DFT results

We ran HISS on a neutral vanadium-site vacancy ($\mathrm{v_{V}}$) in monoclinic Al$_{3}$V$_{2}$ (#12) (simulation box of 30 atoms) and found that its DOS within ~0.4 eV of E$_{F}$ is 0.288 states/eV per atom. We ran GGA-PBEsol on a neutral Ti vacancy in Ti2FeIr (P4/mmm) (32-atom cell) and found that its DOS within ~0.4 eV of E$_{F}$ is 0.686 states/eV per atom, its spin polarisation in the vicinity of the Fermi level is 29.74 %, its total spin magnetic moment of the cell is 3.02 Bohr magnetons and its largest local spin magnetic moment μ$_{spin}$ is 0.720 Bohr magnetons. When a neutral hafnium-site vacancy ($\mathrm{V_{Hf}}$) (11-fold site) in trigonal BGe$_{2}$Hf$_{6}$ (#157) (simulation box of 27 atoms) is calculated with SCAN+rVV10, the DOS within ~0.4 eV of E$_{F}$ is 0.713 states/eV per atom. When a cadmium-on-titanium substitution ($\mathrm{Cd_{Ti}}$) (15-fold site) in hexagonal Ti$_{5}$Si$_{3}$ (pentatitanium trisilicide) (#193) (on 1 of 20 sublattice sites) is calculated with HSE06, the DOS within ~0.4 eV of E$_{F}$ is 0.413 states/eV per atom. When Sn substituting for Ta (site 2 of 2) in 6R-TaS2 (R3m) (1 in 8) is calculated with rev-vdW-DF2, the DOS within ~0.4 eV of E$_{F}$ is 0.449 states/eV per atom. We ran MVS on trigonal Pt$_{3}$Se$_{10}$Zr$_{2}$ (#164) and found that its DOS within ~0.4 eV of E$_{F}$ is 0.105 states/eV per atom. We ran GGA-PBEsol on a neutral hydrogen interstitial defect ($\mathrm{H_{i}}$) in tetragonal CdF$_{6}$K$_{2}$Na (#87) (simulation box of 30 atoms) (remark: doubtful: the average over energy may be far from the value at the Fermi level itself, and can even change the other way) and found that its DOS within ~0.4 eV of E$_{F}$ is 0.442 states/eV per atom. We ran r2SCAN+rVV10 on a bismuth-on-tellurium substitution ($\mathrm{Bi_{Te}}$) (next to 3 Mn and 1 Pd) in rhombohedral MnPdTe$_{2}$ (#160) (on 1 of 14 sublattice sites) and found that its DOS within ~0.4 eV of E$_{F}$ is 0.482 states/eV per atom, its spin polarisation in the vicinity of the Fermi level is 19.44 %, its total spin magnetic moment of the cell is 25.71 Bohr magnetons and its largest local spin magnetic moment μ$_{spin}$ is 4.132 Bohr magnetons. We ran GGA-PBEsol on hexagonal V$_{5}$Si$_{3}$ (pentavanadium trisilicide) (#193) and found that its DOS within ~0.4 eV of E$_{F}$ is 0.937 states/eV per atom, its largest local spin magnetic moment μ$_{spin}$ is 0.000 Bohr magnetons and its spin polarisation in the vicinity of the Fermi level is 0.91 %. When a nickel-on-zinc substitution ($\mathrm{Ni_{Zn}}$) (next to 4 Ag and 8 Zn) in tetragonal Ag$_{4}$Zn$_{5}$ (#139) (on 1 of 15 sublattice sites) is calculated with HSE06, the DOS within ~0.4 eV of E$_{F}$ is 0.232 states/eV per atom. When trigonal S$_{3}$SnTeV (#156) is calculated with MGGAC, the DOS within ~0.4 eV of E$_{F}$ is 0.243 states/eV per atom, the spin polarisation in the vicinity of the Fermi level is 70.58 % and the largest local spin magnetic moment μ$_{spin}$ is 1.575 Bohr magnetons. We ran optB88-vdW on a silicon-on-platinum substitution ($\mathrm{Si_{Pt}}$) in A15 Nb$_{3}$Pt (#223) (on 1 of 8 sublattice sites) and found that its DOS within ~0.4 eV of E$_{F}$ is 0.984 states/eV per atom. When a lithium-on-magnesium substitution ($\mathrm{Li_{Mg}}$) in tetragonal Ag$_{2}$Ba$_{2}$Mg (#127) (on 1 of 6 sublattice sites) is calculated with mBEEF, the DOS within ~0.4 eV of E$_{F}$ is 0.689 states/eV per atom. We ran rev-vdW-DF2 on a neutral hydrogen interstitial defect ($\mathrm{H_{i}}$) in monoclinic F$_{5}$Pd (#15) (simulation box of 36 atoms) and found that its DOS within ~0.4 eV of E$_{F}$ is 0.799 states/eV per atom. We ran WC on Au substituting for Pd (site 2 of 5) in ScPd14Zn (P4/mmm) (3.57% Au) and found that its DOS within ~0.4 eV of E$_{F}$ is 1.063 states/eV per atom. When Fe2Hf3Si4 (C2/m) is calculated with HSE06, the DOS within ~0.4 eV of E$_{F}$ is 0.309 states/eV per atom. When an oxygen-on-nitrogen substitution ($\mathrm{O_{N}}$) in triclinic Cl$_{8}$NW$_{2}$ (#2) (on 1 of 4 sublattice sites) is calculated with HSE12s, the DOS within ~0.4 eV of E$_{F}$ is 0.243 states/eV per atom. We ran r2SCAN+SOC on an aluminum-on-indium substitution ($\mathrm{Al_{In}}$) in tetragonal InIr$_{2}$Zr (#139) (on 1 of 8 sublattice sites) and found that its DOS within ~0.4 eV of E$_{F}$ is 0.252 states/eV per atom. When a neutral scandium-site vacancy ($\mathrm{V_{Sc}}$) (3-fold site) in trigonal C$_{2}$Sc$_{3}$ (#164) (simulation box of 35 atoms) is calculated with HSE06, the DOS within ~0.4 eV of E$_{F}$ is 0.271 states/eV per atom. When Ca3LaPd4 (P4/mmm) is calculated with HSE06, the DOS within ~0.4 eV of E$_{F}$ is 0.308 states/eV per atom. When Sc substituting for Zr (site 1 of 2) in Hf3Zr4TaN8 (R-3m) (1 in 8) is calculated with SG4, the DOS within ~0.4 eV of E$_{F}$ is 0.312 states/eV per atom. We ran TASK on In substituting for Ga (next to 2 Ga and 1 Zn) in Y3Zn2Ga4 (C2/m) (1 in 12) and found that its DOS within ~0.4 eV of E$_{F}$ is 0.364 states/eV per atom. When Ca2AgGa6Sn (C222) is calculated with r²SCAN, the DOS within ~0.4 eV of E$_{F}$ is 0.222 states/eV per atom. We ran r²SCAN on tetragonal Cu$_{4}$Ga$_{2}$MnTi (#123) and found that its DOS within ~0.4 eV of E$_{F}$ is 0.336 states/eV per atom, its spin polarisation in the vicinity of the Fermi level is 9.57 % and its largest local spin magnetic moment μ$_{spin}$ is 3.954 Bohr magnetons.